We ran DFT-PBE on HfO2 (P42/nmc) (+1% uniaxial strain along [001]) and found that its energy relative to the unstrained cell is 0.652 meV/atom and its uniaxial stress, positive in tension is 2.581 GPa. We ran PBE+D3(BJ) on trigonal tellurium (-2% uniaxial strain along [1-100]) and found that its energy relative to the unstrained cell is 1.386 meV/atom and its uniaxial stress, positive in tension is -0.695 GPa. When spinel cadmium indium oxide (-0.75% biaxial strain in the (001) plane) is calculated with DFT-PBEsol, the energy relative to the unstrained cell is 0.867 meV/atom and the mean in-plane stress, positive in tension is -1.045 GPa. We ran DFT (LDA) on HfZrTi2N4 (Pmmm) (+1.6% biaxial strain in the (010) plane) (remark: doubtful) and found that its energy relative to the unstrained cell is 10.78 meV/atom. We ran CHGNet 0.3.0 (machine-learned potential) on FeCo3 (Pmm2) (-0.5% biaxial strain in the (001) plane) and found that its energy relative to the unstrained cell is 0.315 meV/atom and its mean in-plane stress, positive in tension is -0.804 GPa. When Cd4Zn4STe7 (Cm) (+2% biaxial strain in the (100) plane, other dimensions held) is calculated with MACE-MPA-0+D3(BJ) (machine-learned potential), the energy relative to the unstrained cell is 7.470 meV/atom and the mean in-plane stress, positive in tension is 1.875 GPa. When AuAg3In (R3m) (-1.5% biaxial strain in the (0001) plane) is calculated with PET-OMAD-S (machine-learned potential), the energy relative to the unstrained cell is 4.072 meV/atom and the mean in-plane stress, positive in tension is -2.456 GPa. When SnGeF8 (C2/m) (+2% uniaxial strain along [010], other dimensions held) is calculated with DFT (LDA), the energy relative to the unstrained cell is 4.115 meV/atom and the uniaxial stress, positive in tension is 5.578 GPa.